DFT results

| Formula | Space group | Theory | Remark | Formation energy referenced to the Pmn21 phases of Hg₄S₃Te and Cd₄S₃Te [meV per atom] |
|---|---|---|---|---|
| Cd2Hg2S3Te | Pc | TM | doubtful: it includes the strain energy of another functional's geometry | 3.002 |